First-principles data

Calculations on FeTaO4 (P2/c) with r²SCAN+rVV10 yield a density of 7.61 g/cm³, an energy above competing phases of 62 meV/atom and a cohesive energy of 6.60 eV/atom.

Calculations on népouite (nickel silicate hydroxide) (P31m, No. 157) with r²SCAN+U yield a calculated least direct gap of 3.42 eV.

With r2SCAN meta-GGA, we obtain for tetragonal Sn2KCs (P42/n, No. 86) a calculated band gap of 1.00 eV.

Calculations on trigonal AlKSi3O8 (P3, No. 143) (compare: structure) with PBE against the same structure yield an energy in PBE above the lower structure in its try's report of 20 meV per atom.

With r²SCAN+rVV10, we obtain for hexagonal HgSrSi (P63/mmc, No. 194) a net moment of 0.00 μB per atom.

With r2SCAN meta-GGA, we obtain for monoclinic IrNi2Re2 (P21/m, No. 11) a density of 17.57 g/cm³, a cohesive energy of 6.37 eV/atom and a states at Fermi level of 0.76 per eV per atom.

Calculations on tetragonal ZrSiSb (I4/mmm, No. 139) with r2SCAN meta-GGA yield a net moment of 0.00 μB per atom.

Calculations on hexagonal ZnNaN (P63mc, No. 186) with r2SCAN meta-GGA yield an energy of formation of -0.09 eV per atom.

Calculations on tetragonal AgRbS (I4/mmm, No. 139) with r2SCAN meta-GGA yield an energy of formation of -0.78 eV per atom.

Calculations on Rb3Tl2Gd3O8 (R3m) with GGA-PBE yield a largest atomic moment of 6.79 μB.

With r²SCAN+U, we obtain for monoclinic FeP2O4F4 (C2, No. 5) a density of 2.55 g/cm³ and an energy above competing phases of -23 meV/atom.

Calculations on tetragonal BeOsLuSi2 (I-4m2, No. 119) with GGA-PBE yield an energy of formation of -0.49 eV per atom.